Computed values

When interstitial F at the coincidence interface of tetragonal MoSi2(110) with N-terminated wurtzite AlN(000-1) (1 solute per 0.71 nm², 4:9 surface unit cell match, twist angle 0.1°, AlN strain -2.8% and -3.1%) is calculated with PBEsol (remark: not checked against measurements; an idealized interface, with no sites tried inside the AlN), the segregation energy from an interstitial site in bulk MoSi2 (negative if bound) (most stable site) is -5.57 eV.